When TaO2I in #63 is calculated with r2SCAN+D4, averaged at 300 K, the average hole effective mass is 0.89 m_0.